Calculated properties

DFT (LDA) run on Nb2W2S5Se3 in #156, Bi at the Se position (site 2 of 3), 1/9 substitution (remark: doubtful: it includes the strain energy of another functional's geometry) finished: energy of substitution = 1.61 eV
PW91 run on OICl in R-3, F substituting for O, 1 in 12 (remark: doubtful: it includes the strain energy of another functional's geometry) finished: energy of substitution = -0.91 eV
MACE-MPA-0 (machine-learned potential) run on HfTiS2Se2, Cl at the S position in a sheet, 1/12 substitution finished: energy of substitution = -0.96 eV
revPBE run on InGa2AlO6 in #146, Hg at the Al position, 1/4 substitution (remark: doubtful: it includes the strain energy of another functional's geometry) finished: energy of substitution = 7.88 eV
PET-OMAD-S (machine-learned potential) run on TiNb3Al2C2 in P3m1, B substituting for C (next to 6 Nb), 1 in 8 finished: energy of substitution = 0.42 eV
DFT-r2SCAN run on SnSi5C4Ge2 in #146, Sb at the Ge position (next to 3 Si and 1 Sn), 1/4 substitution finished: energy of substitution = 1.90 eV
DFT-PBE run on AuInSeTe in #160, Hg at the In position, 1/7 substitution finished: energy of substitution = 0.34 eV
r2SCAN+rVV10 run on Cd2ZnTe3 in #8, Sb at the Zn position, 1/5 substitution finished: energy of substitution = 2.73 eV
DFT-PBE run on fcc Pd, Zn at a substitutional site, 1/27 substitution finished: energy of substitution = -1.53 eV
DFT-PBE run on rock-salt YSe in Fm-3m, Te substituting for Se, 1 in 16 finished: energy of substitution = 1.10 eV
PET-MAD-S 1.6+D3(BJ) (machine-learned potential) run on ordered WS1.5Te0.5 in #156, Br at the S position (site 3 of 3), 1/12 substitution finished: energy of substitution = 1.20 eV
SCAN run on infinite-layer CaCuO2, Y at the Ca position, 1/8 substitution (remark: doubtful: it includes the strain energy of another functional's geometry) finished: energy of substitution = -2.28 eV
MACE-MPA-0 (machine-learned potential) run on Ti3NbCN3 in R3m, Mo substituting for Ti (site 1 of 3), 1 in 12 finished: energy of substitution = 2.94 eV
DFT-PBE run on Ta2N in #164, Se at the N position, 1/9 substitution (remark: doubtful: it includes the strain energy of another functional's geometry) finished: energy of substitution = 5.74 eV
MACE-MPA-0+D3(BJ) (machine-learned potential) run on HfSn2S5Se in #156, Sb at the Se position, 1/4 substitution finished: energy of substitution = 1.37 eV
SevenNet-l3i5 (machine-learned potential) run on In3GaSe3S in #156, Zn at the Ga position, 1/4 substitution (remark: doubtful: it includes the strain energy of another functional's geometry) finished: energy of substitution = 0.51 eV
SevenNet-l3i5+D3(BJ) (machine-learned potential) run on AgO4I in I-42m, Se substituting for I, 1 in 4 finished: energy of substitution = -1.34 eV
DFT-PBEsol run on SiGe2N4 in #1, Al at the Ge position (site 6 of 8), 1/8 substitution finished: energy of substitution = -0.71 eV
DFT-r2SCAN run on TaMoN in #129, C at the N position, 1/8 substitution finished: energy of substitution = 1.09 eV
AM05 run on C15 CaPt2, In at the Pt position, 1/16 substitution (remark: doubtful: it includes the strain energy of another functional's geometry) finished: energy of substitution = 0.40 eV
r2SCAN+rVV10 run on PbSnSe2Te in #160, Br at the Te position, 1/7 substitution (remark: doubtful: it includes the strain energy of another functional's geometry) finished: energy of substitution = -1.27 eV
DFT-PBE run on LiAlS2 in #160, Mg at the Al position, 1/7 substitution (remark: doubtful: it includes the strain energy of another functional's geometry) finished: energy of substitution = 0.17 eV
DFT-PBE run on SnGe3Si2N8 in #6, Sb at the Si position (site 1 of 2), 1/4 substitution (remark: doubtful: it includes the strain energy of another functional's geometry) finished: energy of substitution = 5.14 eV
SevenNet-l3i5 (machine-learned potential) run on Li4MgHg2Ge in #160, Ag at the Hg position (8-fold site), 1/8 substitution finished: energy of substitution = 0.15 eV
MACE-MPA-0 (machine-learned potential) run on PtCuAl4 in I422, Ga substituting for Al, 1 in 16 finished: energy of substitution = 0.24 eV
DFT-PBEsol run on MgSi in P-1, Zn substituting for Mg (site 2 of 3), 1 in 18 finished: energy of substitution = 0.80 eV
MACE-MPA-0 (machine-learned potential) run on NbSeTe in #187, As at the Se position (site 1 of 2), 1/12 substitution (remark: doubtful: it includes the strain energy of another functional's geometry) finished: energy of substitution = 1.25 eV
DFT (LDA) run on ordered Ge0.75Si0.25 in #156, Sb at the Ge position (site 6 of 9), 1/27 substitution (remark: doubtful: it includes the strain energy of another functional's geometry) finished: energy of substitution = 0.83 eV
WC run on cotunnite-type CaH2 in Pnma, Sb substituting for Ca, 1 in 8 (remark: doubtful: it includes the strain energy of another functional's geometry) finished: energy of substitution = 4.84 eV
DFT-PBE run on GeSi4C4Sn in #156, P at the C position (site 1 of 4), 1/12 substitution finished: energy of substitution = 0.72 eV
PET-OMAD-S (machine-learned potential) run on ZrAg in #166, Sc at the Zr position, 1/16 substitution finished: energy of substitution = -0.16 eV
r2SCAN+D4 run on β-Si3N4, C at the N position (site 1 of 2), 1/16 substitution (remark: doubtful: it includes the strain energy of another functional's geometry) finished: energy of substitution = 3.68 eV